First-principles data

K2OsO2Cl4 (space group I4/mmm), (101) surface, 10.8 Å film; HSE (remark: doubtful: the cells may differ in a second way, such as a distortion that only some of them made, so their differences needn't come from the stated change); calculated band gap: 3.36 eV
Y3Sc3P2As3Sb (space group Cm); r²SCAN-L; calculated band gap: 0.00 eV
intermetallic Pd2Au2Bi (space group P4/mbm, no. 127); HSE; calculated band gap: 0.00 eV
molybdenum nickel silicide MoNi2Si2 (space group P4/mbm, no. 127), (100) face, 10.1 Å thin film; HSE; calculated band gap: 0.00 eV
Rh5NiIn6 (space group P2/m), (001) surface, 13.7 Å film; r²SCAN+rVV10; calculated band gap: 0.00 eV
copper nickel antimonide CuNi5Sb2 (space group I4/mmm, no. 139); r²SCAN; calculated band gap: 0.00 eV
scandium copper germanide Sc2CuGe2 (space group C2/m, no. 12); HSE; calculated band gap: 0.00 eV
high-pressure UO3; r²SCAN+rVV10; calculated band gap: 2.27 eV [expt.: UO3 (phase not stated): band gap 2.3 eV]
intermetallic Nb3WCo2 (space group P4/mmm, no. 123); HSEsol; calculated band gap: 0.00 eV
ordered Ga0.5Al0.5Sb(110) (space group I-42d, no. 122), 13.0 Å thin film; GGA-PBEsol; calculated band gap: 0.54 eV
magnesium lanthanum niobium oxide MgLa2NbO6 (space group R-3, no. 148); GGA-PBEsol; calculated band gap: 0.00 eV
strontium lanthanum zinc silicide SrLaZn2Si2, (11-20)-cut slab, ~8 Å thick, indexed on the ordered crystal's axes, outermost La replaced by Y; GGA-PBEsol; calculated band gap: 0.00 eV
As2Se3 (space group P-3m1, no. 164), two-dimensional (2D) nanosheet, 3L; HSE06+D3; calculated band gap: 1.00 eV [expt.: bulk As2Se3 (amorphous): optical gap 1.8 eV (300 K, optical absorption)]
V4ZnGeC2(11-20) (space group P-6m2, no. 187), 5.9 Å thin film; HSE; calculated band gap: 0.00 eV
intermetallic Ca2Au3Zn6(10-10) (space group P-62m, no. 189), 19.8 Å thin film; vdW-DF3-opt1; calculated band gap: 0.00 eV
ZrRhSb (space group F-43m); DD-r²SCANH; calculated band gap: 1.58 eV
Ba2AuP (space group Fm-3m), (110) surface, 8.3 Å film; HSE03; calculated band gap: 0.57 eV
ordered Hg0.4Zn0.6Se0.4Te0.6 (space group R3m, no. 160); HISS; calculated band gap: 1.06 eV
CdSiP2(110) (space group I-42d, no. 122), 18.0 Å thin film; HSE; calculated band gap: 1.81 eV [expt.: bulk CdSiP2 (I-42d): band gap 2.2 eV]
Au4Ag5In, (100) film, about 7 Å thick (on the ordered crystal's own axes), with Cu for the outermost Ag; HSE; calculated band gap: 0.00 eV
ordered Ba0.5Sr0.5RuO3 (space group Imm2, no. 44); DFT-LDA; calculated band gap: 0.00 eV
cesium scandium sulfide CsScS2 (space group R3m, no. 160), (11-20) face, 13.4 Å thin film; MGGAC; calculated band gap: 2.51 eV
MoNi3 (space group P63/mmc), (10-10) surface, 8.7 Å film; DFT-LDA; calculated band gap: 0.00 eV
lead titanium oxide PbTiO3 (space group P21/m, no. 11); DFT-LDA; calculated band gap: 2.03 eV